Calculated properties

formula, space group, system, theory, remark, surface energy σ [J m-2]
Ce2Ru3Ir3B4, P2/m, (10-1) surface, r2SCAN, -, 2.33
SrZrSe3, Pnma, (101) surface, r2SCAN, -, 0.30
Bi₃Cu₄InW₈O₃₂(2̄11) surface, P1̄, -, r2SCAN, -, 0.48
KCu₉Si₄(101) surface, I4/mcm, -, r2SCAN, -, 1.30
FeB-type LaSi(010) surface, -, -, r2SCAN, -, 0.87
LaPt₂Zn₄(211) surface, P4₂/mnm, -, r2SCAN, -, 1.16
ZrMnGe(210) surface, Pnma, -, r2SCAN, -, 1.64
Ga₂GeS(102) surface, I4̄2d, -, r2SCAN, -, 0.72
Ti3Cu4Al2, P63/mcm, (10-10) surface, r2SCAN, -, 1.85
Na₂Cr₂O₇(101) surface, P1̄, without spin polarization, r2SCAN, -, 0.19
LaCuOSe(101) surface, P4/nmm, -, r2SCAN, -, 0.74
Cu6ZnAl3, P3m1, (11-23) surface, r2SCAN, perhaps lowered by a distortion, 0.62
Sc₃HgS(001) surface, Pnma, -, r2SCAN+rVV10, -, 1.48
PrPd3Zn2, P6/mmm, (30-31) surface, r2SCAN, -, 1.37
Sc4SbS3, P63/mmc, (10-12) surface, r2SCAN, -, 0.89
La3Ti2N6, I4/mmm, (107) surface, r2SCAN, -, 1.15